{"formula": "CuPt₄Ta₃", "sg": "Pmmm", "xc": "HSE", "enthalpy of formation [eV atom⁻¹]": -0.59}
{"formula": "PtMo₃Nb₄", "sg": "Pmmm", "xc": "SCAN+rVV10", "enthalpy of formation [eV atom⁻¹]": -0.31}